r²SCAN predicts that LaAu2Al3 (C2/m) has a first-neighbor distance r(Au–Al) of 2.53 Å, a first-neighbor distance r(La–Au) of 3.23 Å and a first-neighbor distance r(La–Al) of 3.30 Å.

r²SCAN predicts that Ba2CaUO6 (C2/m) has a first-neighbor distance r(U–O) of 2.08 Å, a first-neighbor distance r(Ca–O) of 2.32 Å and a first-neighbor distance r(Ba–O) of 2.68 Å.

r²SCAN gives TaCrFe4 (P-3m1) a shortest Fe–Fe bond length of 2.38 Å, a first-neighbor distance r(Cr–Fe) of 2.77 Å and a first-neighbor distance r(Ta–Fe) of 2.81 Å.

r²SCAN+rVV10 gives Rb2NaPbBr5 (Cmc21) a first-neighbor distance r(Na–Br) of 2.73 Å, a first-neighbor distance r(Pb–Br) of 2.95 Å and a first-neighbor distance r(Rb–Br) of 3.33 Å.

r²SCAN predicts that Ti4Co (I4/m) has a first-neighbor distance r(Ti–Co) of 2.59 Å.

r²SCAN+rVV10 predicts that Cs2PdCl4 (P4/mmm) has a first-neighbor distance r(Pd–Cl) of 2.32 Å and a first-neighbor distance r(Cs–Cl) of 3.50 Å.

r²SCAN gives ScCrRh4In2 (P4/mmm) a first-neighbor distance r(Cr–Rh) of 2.71 Å, a first-neighbor distance r(Rh–In) of 2.71 Å and a first-neighbor distance r(Sc–Rh) of 2.76 Å.

r²SCAN+rVV10 predicts that C10H9CuN3O6PV (P-1) has a first-neighbor distance r(N–H) of 1.02 Å, a first-neighbor distance r(C–H) of 1.08 Å, a first-neighbor distance r(C–N) of 1.34 Å, a first-neighbor distance r(P–O) of 1.50 Å, a first-neighbor distance r(V–O) of 1.60 Å and a first-neighbor distance r(Cu–O) of 1.93 Å.

r²SCAN+U predicts that NiVO4 (Imma) has a first-neighbor distance r(V–O) of 1.68 Å and a first-neighbor distance r(Ni–O) of 1.87 Å.

r²SCAN gives Cd4O3F (Pmn21) a first-neighbor distance r(Cd–O) of 2.17 Å and a first-neighbor distance r(Cd–F) of 2.37 Å.

r²SCAN predicts that AgCrGeSe3 (Cmcm) has a first-neighbor distance r(Ag–Se) of 2.53 Å, a first-neighbor distance r(Cr–Se) of 2.53 Å and a first-neighbor distance r(Ge–Se) of 2.55 Å.

r²SCAN+rVV10 predicts that K4La3UTe8 (R-3m) has a first-neighbor distance r(U–Te) of 3.20 Å, a first-neighbor distance r(La–Te) of 3.23 Å and a first-neighbor distance r(K–Te) of 3.51 Å.

r²SCAN gives Tl2BaNp3O12 (R-3m) a first-neighbor distance r(Np–O) of 1.84 Å, a first-neighbor distance r(Tl–O) of 2.73 Å and a first-neighbor distance r(Ba–O) of 2.92 Å.

r²SCAN gives DyPtBi (F-43m) a first-neighbor distance r(Dy–Pt) of 2.90 Å and a first-neighbor distance r(Pt–Bi) of 2.90 Å.

r²SCAN gives SrMg2Ag2 (I4/mmm) a first-neighbor distance r(Mg–Ag) of 2.72 Å and a first-neighbor distance r(Sr–Ag) of 3.56 Å.

r²SCAN gives grandidierite (MgAl3SiO6(BO3)) a first-neighbor distance r(B–O) of 1.34 Å, a first-neighbor distance r(Si–O) of 1.62 Å, a first-neighbor distance r(Al–O) of 1.80 Å and a first-neighbor distance r(Mg–O) of 1.95 Å.

r²SCAN predicts that Y2Pd3Al9 (C2/c) has a first-neighbor distance r(Pd–Al) of 2.55 Å and a first-neighbor distance r(Y–Al) of 3.03 Å.

r²SCAN gives TlV5Se8 (Cm) a first-neighbor distance r(V–Se) of 2.40 Å and a first-neighbor distance r(Tl–Se) of 3.31 Å.

r²SCAN predicts that Mg5Ni4Ag (P4/mmm) has a first-neighbor distance r(Mg–Ni) of 2.61 Å and a first-neighbor distance r(Mg–Ag) of 2.89 Å.

r²SCAN+rVV10 predicts that Li2CuAt3 (Cc) has a first-neighbor distance r(Cu–At) of 2.70 Å and a first-neighbor distance r(Li–At) of 2.82 Å.

r²SCAN+rVV10 gives Fr2LiLuCl6 (Fm-3m) a first-neighbor distance r(Lu–Cl) of 2.58 Å, a first-neighbor distance r(Li–Cl) of 2.61 Å and a first-neighbor distance r(Fr–Cl) of 3.67 Å.

r²SCAN+rVV10 gives LaAtCl2 (P21/m) a first-neighbor distance r(La–Cl) of 2.95 Å and a first-neighbor distance r(La–At) of 3.41 Å.

r²SCAN+rVV10 predicts that C16H16ClN3O4 (P-1) has a first-neighbor distance r(C–H) of 1.08 Å, a first-neighbor distance r(C–O) of 1.21 Å, a shortest N–N bond length of 1.30 Å, a first-neighbor distance r(C–N) of 1.35 Å, a shortest C–C bond length of 1.38 Å and a first-neighbor distance r(C–Cl) of 1.81 Å.

r²SCAN gives Hf5N4 (I4/m) a first-neighbor distance r(Hf–N) of 2.20 Å.

r²SCAN predicts that CsTm2Cu3Se5 (Cmcm) has a first-neighbor distance r(Cu–Se) of 2.36 Å, a first-neighbor distance r(Tm–Se) of 2.79 Å and a first-neighbor distance r(Cs–Se) of 3.49 Å.

r²SCAN+U predicts that Sr3YFeO6 (R-3c) has a first-neighbor distance r(Fe–O) of 2.06 Å, a first-neighbor distance r(Y–O) of 2.27 Å and a first-neighbor distance r(Sr–O) of 2.53 Å.

r²SCAN predicts that Y2PdIn (P4/mmm) has a first-neighbor distance r(Y–Pd) of 3.03 Å and a first-neighbor distance r(Y–In) of 3.28 Å.

r²SCAN gives CaIrCuSi2 (I-4m2) a first-neighbor distance r(Cu–Si) of 2.39 Å, a first-neighbor distance r(Ir–Si) of 2.39 Å and a first-neighbor distance r(Ca–Si) of 3.12 Å.

r²SCAN predicts that LaRhCuSn2 (P21/m) has a first-neighbor distance r(Rh–Sn) of 2.60 Å, a first-neighbor distance r(Cu–Sn) of 2.61 Å and a first-neighbor distance r(La–Cu) of 3.26 Å.

r²SCAN predicts that Y3IrCu3 (C2/m) has a shortest Cu–Cu bond length of 2.52 Å, a first-neighbor distance r(Ir–Cu) of 2.53 Å, a first-neighbor distance r(Y–Cu) of 2.87 Å and a first-neighbor distance r(Y–Ir) of 2.87 Å.

r²SCAN predicts that TiTaWRh (P4mm) has a first-neighbor distance r(Ti–W) of 2.72 Å, a first-neighbor distance r(Ta–W) of 2.74 Å and a first-neighbor distance r(Ti–Rh) of 2.74 Å.

r²SCAN predicts that SrRh2Zn3 (Cmcm) has a first-neighbor distance r(Rh–Zn) of 2.50 Å and a first-neighbor distance r(Sr–Zn) of 3.09 Å.